Computed values

Q: What does HSE06 give for a defect pair of substitutional Zn and an interstitial Li atom in Si?
A: The total magnetic moment in charge state 0 is 1 μ_B and the total magnetic moment in charge state -1 is 0 μ_B.

Task: estimate the HSE06 result for a defect pair of a Mg atom occupying a Hf lattice site and a Sn atom occupying a Hf lattice site in m-HfO2 (remark: the host may rearrange around Mg_Hf–Sn_Hf(+2)).
Answer: total magnetic moment in charge state +2 2 μ_B

Task: estimate the HSE06 result for a defect pair of a Ca atom occupying a Ga lattice site and an In atom occupying a Ga lattice site in GaN.
Answer: total magnetic moment in charge state +1 2 μ_B, total magnetic moment in charge state 0 1 μ_B and total magnetic moment in charge state -1 0 μ_B

Task: estimate the HSE06 result for a defect pair of a Ge atom occupying a Zr lattice site and a Mg atom occupying a Zr lattice site in monoclinic O2Zr (P21/c).
Answer: total magnetic moment in charge state -2 0 μ_B and total magnetic moment in charge state -4 0 μ_B

Task: estimate the HSE06 result for a Zr vacancy defect in HfO4Zr (Pc) (ordered mixed crystal) (remark: the host may rearrange around v_Zr(-1); v_Zr can rearrange into a lower defect).
Answer: total magnetic moment in charge state -1 1 μ_B

Q: What does HSE06 give for a defect pair of a Hf atom occupying an Al lattice site and a N atom occupying an O lattice site in alpha-Al2O3 (R-3c) (remark: Hf_Al–N_O(+4) may not be converged)?
A: The total magnetic moment in charge state +4 is 0 μ_B.